Q: What does r2SCAN give for thallium(I) orthophosphate (Tl3PO4) [P63]?
A: The energy separation between the two highest valence bands is 0.00 eV.

Q: What does r²SCAN+rVV10 give for Tl2TiCl5F [I4mm]?
A: The formation energy from the elements is -1.9 eV atom⁻¹.

Task: estimate the r²SCAN shifted to the HSE06 gap result for Cu2Al2TeS3 [C2].
Answer: long-wavelength refractive index 2.51, ion-clamped dielectric constant 6.29, optical constant n at 589 nm 2.67, birefringence in the long-wavelength limit 0.023, Δn at 589 nm 0.034 and absorption threshold for vertical transitions at α = 1 μm⁻¹ 2.58 eV

Task: estimate the r2SCAN result for MgAg6Zn5 [Cmmm].
Answer: C_abs/V of a small sphere in water (400–700 nm) 22 μm²/μm³ and C_abs/V of a small sphere in water (700–1350 nm) 0.69 μm²/μm³

Task: estimate the r2SCAN result for BaBiF6 [R-3m].
Answer: electron effective mass in the ab plane 2.9 m0 and m_e* along c 1.2 m0

Q: What does r2SCAN give for ZrZn2In [P4/mmm]?
A: The In 5p PDOS per atom integrated over occupied states is 2.8 and the centroid of the occupied In 5p PDOS (E_F = 0) is -3.06 eV.

Task: estimate the r2SCAN result for YNiAl5 [P4/mmm].
Answer: unscreened Drude plasma energy 5.13 eV, smallest principal Drude plasma energy ħω_p 3.53 eV, lowest plasmon frequency 15.70 eV, solar absorptance at zero transmittance 43 %, visible transmittance T_vis at a film thickness of 10 nm 18 % and spectral width of the indefinite-permittivity range 0.00 eV

Task: estimate the r2SCAN result for V3Ni4Ga2 [P-3m1].
Answer: largest on-site spin moment (sphere-integrated) 0.81 μ_B

Task: estimate the r2SCAN result for NpOSe [P4/nmm].
Answer: C_abs/V of a small sphere in water (400–700 nm) 13 μm²/μm³ and C_abs/V of a small sphere in water (700–1350 nm) 4.5 μm²/μm³

Task: estimate the r²SCAN+rVV10 result for C26H34N2O4 [P-1].
Answer: conduction-band effective mass at 2° to the b direction 19 m0

Task: estimate the r2SCAN result for AgSe [P-1].
Answer: formation energy from the elements -0.1 eV atom⁻¹

Task: estimate the r2SCAN result for zirconium monohydrogen phosphate (Zr(HPO4)2) [I41cd].
Answer: hole effective mass in the ab plane 45 m0 and hole effective mass along the c axis 1.7 m0